Computed values

With DFT-LDA, we obtain for a (11$\bar{2}$0)-oriented KNaTeBr$_{6}$ surface (P312, trigonal) (11.0 Å film) a VBM depth below vacuum of 6.07 eV.
Calculations on a (11$\bar{2}$0)-oriented film of KZnP (about 8 Å thick) with HSE yield a VBM depth below vacuum of 4.26 eV.
Calculations on a (100)-oriented ordered In$_{0.4}$Ga$_{0.4}$Al$_{0.2}$As surface (I$\bar{4}$m2, tetragonal) (8.2 Å film) with HSE12s+SOC yield a VBM depth below vacuum of 5.38 eV.
Calculations on a (010)-oriented ordered InP$_{0.2}$As$_{0.6}$Sb$_{0.2}$ surface (Imm2, orthorhombic) (8.7 Å film) with DFT-LDA yield a VBM depth below vacuum of 4.90 eV.
Calculations on a nanosheet of Zr$_{2}$Sn$_{3}$S$_{5}$Se$_{5}$ (Cm, monoclinic) (1 layer) with HSE06+D3(BJ) yield a VBM depth below vacuum of 6.61 eV.
With r²SCAN, we obtain for a (11$\bar{2}$0)-oriented ordered Sc$_{0.25}$In$_{0.25}$Al$_{0.5}$N surface (P3m1, trigonal) (5.0 Å film) a VBM depth below vacuum of 4.72 eV.
With HSE06+D3(BJ), we obtain for a nanosheet of InGa$_{2}$Te$_{3}$ (Cm, monoclinic) (2 layers) a VBM depth below vacuum of 5.34 eV.
Calculations on a (100)-oriented beta-SrHfS$_{3}$ surface (14.1 Å film) with GGA-PBEsol yield a VBM depth below vacuum of 6.09 eV.
Experiment gives Cu2O (Pn-3m) an ionisation energy of 5.15 eV (photoemission threshold). Calculations on the (311) facet of cuprite (Cu$_{2}$O) (6.4 Å film) with HSE yield a VBM depth below vacuum of 5.43 eV.
Calculations on a (010)-oriented Cu$_{2}$O$_{3}$ surface (Fdd2, orthorhombic) (11.9 Å film) with HLE16 yield a VBM depth below vacuum of 8.56 eV.
With r²SCAN, we obtain for a (100)-oriented YTaIr$_{2}$Sb$_{2}$ surface (Pmn2$_{1}$, orthorhombic) (11.2 Å film) a VBM depth below vacuum of 4.04 eV.
Calculations on a (100)-oriented Cs$_{2}$BaI$_{4}$ surface (C2/m, monoclinic) (13.4 Å film) with HSE12 yield a VBM depth below vacuum of 6.41 eV.
With DFT-LDA, we obtain for a (100)-oriented MgMnCu$_{2}$S$_{4}$ surface (I$\bar{4}$2m, tetragonal) (8.0 Å film) a VBM depth below vacuum of 4.79 eV.
With HSE, we obtain for a (11$\bar{2}$0)-oriented film of BaCdOS (about 8 Å thick (on the ordered crystal's own axes)) a VBM depth below vacuum of 5.24 eV.
Calculations on a (11$\bar{2}$0)-oriented GaAl$_{2}$N$_{2}$P surface (P3m1, trigonal) (10.0 Å film) with HISS yield a VBM depth below vacuum of 5.14 eV.
With HLE17, we obtain for a nanosheet of CrSCl (P3m1, trigonal) (3 layers) (remark: doubtful) a VBM depth below vacuum of 7.93 eV.
Calculations on a (010)-oriented film of IrAsTe (about 12 Å thick, with S for the outermost Te) with HISS yield a VBM depth below vacuum of 6.21 eV.
Calculations on a nanosheet of ThNI (P4/nmm, tetragonal) (3 layers) with r2SCAN+D3(BJ) yield a VBM depth below vacuum of 6.18 eV.
With HSE, we obtain for a (10$\bar{1}$0)-oriented BaPdO$_{3}$ surface (P6$_{3}$mc, hexagonal) (9.8 Å film) a VBM depth below vacuum of 4.91 eV.
Calculations on the (11-20) surface of HgGa4Sb4Te (R3m) (6.5 Å film) with r²SCAN yield a VBM depth below vacuum of 4.93 eV.
With HSE, we obtain for a (010)-oriented BaWN$_{3}$ surface (C2/m, monoclinic) (7.7 Å film) a VBM depth below vacuum of 3.29 eV.
With HSE, we obtain for a (110)-oriented Ca$_{2}$Cr$_{3}$O$_{8}$ surface (C2/m, monoclinic) (10.2 Å film) (remark: doubtful: the cells may be in different spin or electronic states, so their differences needn't come from the stated change) a VBM depth below vacuum of 5.98 eV.
Calculations on a (010)-oriented AgCdAlTe$_{3}$ surface (Cm, monoclinic) (11.1 Å film) with HSE yield a VBM depth below vacuum of 5.75 eV.
Calculations on a (001)-oriented AuBiTe surface (P2$_{1}$3, cubic) (3.4 Å film) with HSE yield a VBM depth below vacuum of 5.08 eV.